Simulation summary

transfer of one hydrogen atom from Si2H6* to the surface, leaving SiH3SiH2*, on Cl-modified CoSi(100) (Co/Si-terminated, 8.5 preadsorbed Cl/nm²), A = 1.17 nm² by optB88-vdW//rev-vdW-DF2 (remark: the same calculation in rev-vdW-DF2 missed its lab check on clean surfaces' barriers; the surface itself rearranges; it may split as it lands; the layer rearranges into a higher form than its reference, and a lower one may exist) => transition-state energy relative to the adsorbed reactant 1.62 eV
H-saturated Si0.5Ge0.5(100)-(2×1) with one H per dimerized surface atom, band of the scissor of CH2 bonded to C and N (mixed with the antisymmetric deformation of CH3 bonded to C; 2 modes per cell) at the reacting site after the step Si-H* + Hf(NEtMe)4 → Si-Hf(NEtMe)3* + HNEtMe, simulation cell of 1.2 nm² by PBEsol (remark: not checked against measurements; one random arrangement of the alloy; the product may have lower forms) => infrared band strength per cell for out-of-plane polarisation 0.9 km/mol
wurtzite AlN, Cl interstitial (Cl_i), net charge +1 e by r2SCAN + T-matrix (remark: not checked against measurements; the defect's scattering is probably a little low; a charged defect's resonance can depend on the cell's size) => lowest resonance frequency of phonon scattering from scattering phase shifts, sharp and broad resonances alike 4.3 THz
vapor-phase conversion of Ru(CO)3 into Ru(C2H5)I(CO)3 via CH3CH2I oxidative addition by ωB97M-V//ωB97X-D3(BJ) (remark: this method missed its lab check on transition metals' reaction enthalpies) => ΔGr at 1 bar and 100 °C -168.2 kJ mol⁻¹, ΔGr at 1 bar and 200 °C -148.3 kJ mol⁻¹, ΔGr at 1 bar and 300 °C -128.6 kJ mol⁻¹, ΔGr at 1 bar and 400 °C -109.0 kJ mol⁻¹
V_O–N complex near the a-HfO2/a-In2O3 interface, z = 6.5 Å into amorphous In2O3, with z = 0 at interface 1 by HSE06 (remark: one site in one model; the defect moves or rebonds away from this site; its depth differs with its charge; this method missed its lab check) => one third of the trace of the 14N hyperfine tensor A, atom with the most spin, charge state +4 49.0 MHz
gaseous Rh(OMe)3, name: trimethoxorhodium by G0W0@ωB97X-D3(BJ)//ωB97X-D3(BJ) (remark: not checked against measurements) => ionization energy of occupied level 1, counted from the highest, degenerate levels grouped 8.7 eV, ionization energy of occupied level 2, counted from the highest, degenerate levels grouped 9.0 eV, ionization energy of occupied level 3, counted from the highest, degenerate levels grouped 10.3 eV, ionization energy of occupied level 4, counted from the highest, degenerate levels grouped 11.4 eV, ionization energy of occupied level 5, counted from the highest, degenerate levels grouped 12.3 eV, ionization energy of occupied level 6, counted from the highest, degenerate levels grouped 15.1 eV
coherent, periodic (110) multilayer of perovskite-phase BaTiO3 and BaSnO3, 3/1 cation-layer stacking, stress-free by LDA (remark: not checked against measurements) => formation energy relative to 0.75 perovskite BaTiO3 + 0.25 perovskite BaSnO3 0.7 meV per formula unit
amorphous SiO2 on amorphous InGaZnO4, Ga atom (bonded to 4 O at 1.80 to 1.88 Å; bonded to the added O; 2.9 Å into the amorphous InGaZnO4 from the interface) at interstitial O (charge 0; 1.7 Å into the amorphous InGaZnO4 from the interface) in a stack by PBEsol ΔSCF on HSE06 geometries (remark: atoms' shifts narrowly missed their lab check; one small model of the interface) => Ga 2p chemical shift from the average binding energy in the bulk-like region of the amorphous InGaZnO4 in the absence of the defect -0.08 eV, initial-state contribution to the Ga 2p core-level shift relative to the mean line position inside defect-free amorphous InGaZnO4 -0.11 eV, final-state contribution to the Ga 2p core-level shift relative to the mean line inside defect-free amorphous InGaZnO4 0.03 eV
a-InGaO (In:Ga = 1:2), O atom (bonded to 3 In and 1 Ga; 3.24 Å from the defect) at interstitial H (charge +1; as a hydroxyl; nearest metals In at 2.5 Å, In at 2.5 Å, In at 2.7 Å, Ga at 2.7 Å and Ga at 2.7 Å) by HSE06 on r2SCAN geometries (remark: such values missed their lab check; a learned potential made the glass) => ¹⁷O NMR quadrupolar coupling parameter C_Q -1.83 MHz
gas-phase abstraction Si(CH3)3(N(CH3)2) + CF3 → Si(CH3)3(N(CH2)(CH3)) + CHF3 by transition-state theory with Eckart tunneling on ωB97M-V//ωB97X-D3(BJ) => log10 k_HPL at 100 °C (k in cm³/molecule/s) -15.8, log10 k_HPL at 200 °C (k in cm³/molecule/s) -15.6, log10 k_HPL at 300 °C (k in cm³/molecule/s) -15.4, log10 k_HPL at 400 °C (k in cm³/molecule/s) -15.2
a-InZnO (In:Zn = 5:1), O atom (bonded to 4 In; 3.71 Å from the defect) at an O vacancy holding two H (charge +2; as one H on metal and a hydroxyl; the missing O was bonded to 2 In and 1 Zn; nearest metals Zn at 1.8 Å, In at 2.2 Å, In at 2.5 Å, In at 3.4 Å and In at 3.4 Å) by r2SCAN (remark: not checked against measurements; a learned potential made the glass; without the cell's charged background, about 0.2 eV higher per unit of positive charge; with the core hole its sign may differ) => initial-state ΔBE(O 1s) vs. the O mean in the defect-free film 0.11 eV, O 1s binding energy shift without final-state effects, relative to the same atom in the absence of the defect 0.45 eV
c-Si, Mg interstitial (Mg_i), charge +1, spin 1/2, about Td symmetry, nucleus: Si with 4 Si at 2.36 Å, 4.73 Å from the atom with the most spin, mean of 4 alike by r2SCAN on HSE06 geometries (remark: probably depends on the cell's size; sensitive to the k-mesh) => local spin population from Voronoi analysis 0.005 electrons
a-InZnO (In:Zn = 1:1), O atom (bonded to 3 In and 1 Zn; 3.26 Å from the defect) at interstitial H (charge +1; as a hydroxyl; nearest metals Zn at 2.2 Å, In at 2.6 Å, In at 2.7 Å, In at 2.7 Å and In at 2.9 Å) by HSE06 on r2SCAN geometries (remark: such values missed their lab check; a learned potential made the glass) => ¹⁷O NMR quadrupolar coupling parameter C_Q -2.15 MHz
Ta [Im-3m, no. 229], P_Ta at the unstable stacking fault along the 1/2[1-11] slip path on (110) by r2SCAN (remark: not checked against measurements) => segregation energy at the site closest to the fault plane (negative = bound) -0.722 eV, change in fault energy per 1% of sites, estimated for a dilute random solid solution -23.4 mJ/m²
intermetallic RhAl [Pm-3m, no. 221], Co diffusion via vacancies, Rh-site species + V_Rh pair, chemical-potential range cut off by elemental precipitation or spontaneous vacancies, stability against other compounds not imposed by optB86b-vdW on r2SCAN geometries (remark: the same calculation in r2SCAN missed its lab check; an upper bound; diffusion in real samples may be far faster) => diffusion activation energy at the equilibrium vacancy concentration under Rh-rich conditions 5.04 eV, diffusion activation energy at the equilibrium vacancy concentration under Al-rich conditions 3.31 eV
amorphous phase of In-Ga-Zn-O with 4:1:1 cation stoichiometry, random atom, without defects by LAK ΔSCF on r2SCAN geometries (remark: not checked against measurements; a learned potential made the glass) => ΔEB(In 3d) relative to the In average in the defect-free film (mean of 14 sites) 0.06 eV, ΔBE(In 3d) relative to the In mean in the defect-free film (min of 14 sites) -0.49 eV, shift in In 3d core-electron binding energy (ΔCEBE) from the In average of the film without defects, maximum of 14 sites 0.63 eV, 1σ spread of the In 3d core-level binding-energy shift over 14 sites 0.27 eV, average In 3d binding energy shift of the 5 In atoms coordinated by 5 O, with respect to the In average in the defect-free film 0.12 eV, average In 3d binding energy shift of the 7 In atoms coordinated by 6 O, with respect to the In average in the defect-free film 0.00 eV
unsupported (001) nanosheet comprising 6 cationic layers of orthorhombic Pca21-ZrO2, 1×2 slab, polar c axis, OH⁻ and H⁺ adsorbed on the positive and negative faces respectively (2 each), 2 Ga-for-Zr substitution and 1 O vacancy, counts per 53 Å² cell, dopants mid-slab by one-shot HSE06 on r2SCAN+rVV10 orbitals and geometries (remark: not checked against measurements; the doped film is only metastable; includes a rearrangement of a face) => solution energy per gallium atom from β-Ga2O3, releasing monoclinic ZrO2 0.638 eV per Ga
rutile GeO2 [P42/mnm, no. 136], Pt interstitial (Pt_i) by DD-RSH-CAM (remark: a further charge may be stable; a lower state may be missing; this method missed its lab check) => highest stable charge state 4 e, lower limit of the stable charge states 0.00 e
clean MgO(100), surface O atom (bonded to 4 Mg, and to Mo of the adsorbate; 0.5 Å above the adsorbate-free surface's top heavy atom) beside intact adsorbed MoF6, coverage 0.71 × 10¹⁴ cm⁻² by r2SCAN ΔSCF on r2SCAN+rVV10 geometries (remark: its lab check passed, but had no case like this; a bond of the surface opens; less sure, as electrons probably drifted into a level that the hole pulls down) => O 1s BE (vs. E_vac of the adsorbate-free surface, one-point calibration to experiment) 535.40 eV, XPS chemical shift of O 1s from the substrate component 1.53 eV, O 1s XPS shift due to final-state effects, measured from the substrate's own peak -0.76 eV
clean Ir(111) surface, surface Ir atom (bonded to 9 Ir, and to Cl and W of the adsorbate; 0.1 Å above the adsorbate-free surface's top heavy atom; one of 2 alike) beside the adsorbed product of the step WCl4* → WCl3* + Cl* (earlier: WCl5 dissociates at its bond to Cl), coverage 0.98 × 10¹⁴ cm⁻² by r2SCAN on r2SCAN+rVV10 geometries (remark: the product may have lower forms) => Ir Bader charge (ground state) 0.05 e, Bader charge on Ir in the core-hole state, including the charge of the hole -0.11 e, spread of the Ir 4f7/2 initial-state shifts across like atoms (highest minus lowest) 0.11 eV
β-SiC, Li atom occupying a C lattice site (Li_C), q = +1, 2S = 2, relaxed to a structure like Li_i + adjacent vacancy by r2SCAN => distance r(Li–C) to the 2 nearest C atoms adjacent to Li or to its site before relaxation 1.97 Å, 3rd shortest Li–C distance, counting neighbors of Li and of its unrelaxed position 1.98 Å, distance r(Li–Si) to the 2 nearest Si atoms adjacent to Li or to its site before relaxation 2.23 Å, 3rd shortest Li–Si distance, counting neighbors of Li and of its unrelaxed position 2.26 Å, d(Li–Si) for the 4th–5th nearest Si atoms among those neighbouring Li or its original site 2.38 Å, interatomic distance between Li and the 6th nearest of the silicon atoms neighboring it or its starting position 2.39 Å
zinc-blende BN, interstitial S diffusion, path: the lowest for long-range travel, charge +2 by HSE06 (remark: a change of spin could lower the barrier; a rival form or path lies close; not checked against measurements) => migration volume (positive if pressure raises the barrier) -0.8 Å^3, dE_m/dε for in-plane biaxial strain, (001) plane (ε > 0 in tension, min. over orientations) -176 meV/%, strain derivative of the migration barrier for biaxial strain in the (001) plane (tensile positive), maximum over orientations 158 meV/%, lower limit over orientations of the slope of hopping barrier versus tensile strain, uniaxial loading along [110] -93 meV/%, (∂Em/∂ε)_max over orientations, uniaxial stress along [110], tension positive 86 meV/%
IrSi [Pnma], Bi migration by the vacancy mechanism, on Si's site, paired with a vacancy of Si, axes b < a < c by PBEsol on r2SCAN geometries (remark: not checked against measurements; an upper bound; activation energies built on it missed their lab check) => migration energy along [010] 1.62 eV, upper bound on the barrier to 3D long-range migration, Em 3.47 eV, E_saddle,max (solute hops) − E_min (solute–vacancy pair) 1.02 eV
pristine (10-10) surface of wurtzite ZnO, ordered monolayer of the amine C4H11N (R-NH2 → RNH2*, R = butyl), grafting density 4.47 molecules/nm², 3 per simulation cell by rev-vdW-DF2 (remark: this kind of calculation missed its lab check; such tilts were far too large) => tail tilt ⟨θ⟩ from the surface normal 49.3 °
Pd_6/TiO2(110) (rutile, clean surface), unreacted with the surface by PBEsol (remark: the same calculation in r2SCAN+rVV10 missed its lab check; depends on the slab's thickness) => energy difference between heaped or upright and flat-lying structures (former minus latter) -0.72 eV
a-GaZnO (Ga:Zn = 5:1), Ga atom (bonded to 4 O; 3.06 Å from the defect) at interstitial H (charge -1; as H on metal; nearest metals Zn at 1.6 Å, Ga at 1.7 Å, Ga at 3.0 Å, Ga at 3.1 Å and Ga at 3.6 Å) by LAK on r2SCAN geometries (remark: such values missed their lab check; a learned potential made the glass; usually not the lowest form at this charge; the sign means little, as η is near 1) => nuclear quadrupole coupling constant C_Q of ⁷¹Ga 13.6 MHz
amorphous Ga-Zn oxide (Ga:Zn = 1:2), Zn atom (bonded to 3 O and 1 H; to 4 O without the defect; 1.84 Å from the defect) at an O vacancy holding one H (charge +1; as H on metal; the missing O was bonded to 1 Ga and 3 Zn; nearest metals Ga at 1.8 Å, Zn at 2.3 Å, Zn at 2.4 Å, Zn at 2.5 Å and Zn at 3.6 Å) by r2SCAN (remark: not checked against measurements; a learned potential made the glass; without the cell's charged background, about 0.2 eV higher per unit of positive charge; with the core hole its sign may differ) => initial-state ΔBE(Zn 1s) vs. the Zn mean in the defect-free film 0.69 eV, Zn 1s binding energy shift without final-state effects, relative to the same atom in the absence of the defect 0.39 eV
molybdenum carbide (Mo2C) [Pbcn, no. 60], Sc diffusion via vacancies, on the Mo site, paired with a V_Mo, axes a < c < b by optB86b-vdW on r2SCAN geometries (remark: the same calculation in r2SCAN missed its lab check) => activation energy of diffusion at a fixed vacancy concentration 2.58 eV
amorphous phase of In-Ga-Zn-O with 1:3:6 cation stoichiometry, O atom (bonded to 1 In, 1 Ga and 2 Zn; 2.83 Å from the defect) at interstitial H (charge -1; as H on metal; nearest metals Zn at 1.6 Å, Zn at 1.9 Å, Zn at 2.7 Å, Ga at 2.9 Å and Zn at 3.3 Å) by HSE06 on r2SCAN geometries (remark: such values missed their lab check; a learned potential made the glass; usually not the lowest form at this charge; includes a lasting rearrangement of the glass) => ¹⁷O NMR quadrupolar coupling parameter C_Q 2.69 MHz
c-In2O3, complex of a Zn atom occupying an In lattice site and a Ge atom occupying an In lattice site (Zn_In–Ge_In), charge +1, spin 1/2, on the In site with 6 O at a mean 2.18 Å and the In site with 6 O at a mean 2.19 Å, about C1 symmetry, nucleus: O with 1 Zn at 2.04 Å and 3 In at 2.24 to 2.27 Å, 2.61 Å from the atom with the most spin by r2SCAN on HSE06 geometries (remark: a lower, rearranged state exists; in a test radical the isotropic part was over 25% off the all-electron value) => isotropic hyperfine parameter a for ¹⁷O -46.0 MHz, axial component of the ¹⁷O hyperfine tensor, (A∥ − A_iso)/2 -36.3 MHz
diffusion of the pair of substitutional S and a vacancy on Si sites along the (112)[1-10] symmetric tilt grain boundary in C11b MoSi2 by RPBE (remark: not checked against measurements) => ΔE_seg (reference: same defect in bulk MoSi2, negative = segregation favored) -2.06 eV
corundum (Al2O3), complex of a H interstitial and a La atom occupying an Al lattice site (H_i–La_Al), charge 0, spin 1/2, about C1 symmetry, nucleus: O with 4 Al at 1.85 to 1.98 Å and 1 H at 2.08 Å, 2.08 Å from the atom with the most spin by PBEsol on HSE06 geometries (remark: this charge is never the stable one) => isotropic hyperfine parameter a for ¹⁷O -33.0 MHz, axial component of the ¹⁷O hyperfine tensor, (A∥ − A_iso)/2 -8.41 MHz, ¹⁷O quadrupole coupling constant 2.04 MHz, local spin population from Voronoi analysis 0.049 electrons